DFT results

With r2SCAN, we obtain for Mo1 P1 Zr1 (Pnma) a density of 7.51 g/cm3, a formation energy ΔE<sub>cp</sub> relative to the most competing phases of 79 meV per atom, an energy of cohesion of 5.90 eV per atom and a total DOS at the Fermi energy of 0.74 per eV per atom.